Calculated properties

bare Cu(111) versus methylated amorphous SiO2 (a model of SiOCH), with 2.8 Si-CH3 and 1.4 OH per nm², initial uptake of (2,4-dimethylpentadienyl)(ethylcyclopentadienyl)ruthenium after the inhibitor bis(dimethylamino)dimethylsilane (100 Pa; a layer with a one-molecule gap in each cell wherever it stays, which leaves SiOCH with none), precursor at 10 Pa by transition-state theory on optB88-vdW//r2SCAN+rVV10 (no better than guessing on published processes) (remark: r2SCAN+rVV10 missed its lab check on sticking probabilities; first steps on ideal surfaces, not a film's selectivity; one patch of a glass that a learned potential made; the slab may have a lower form; this approach missed its lab check on selectivity; uptake on Cu(111) may be too high; uptake on SiOCH may be too low) -> log10 of the Cu(111)/SiOCH uptake rate ratio at 250 °C 2.1, log10 of the Cu(111)/SiOCH uptake rate ratio at 350 °C 1.4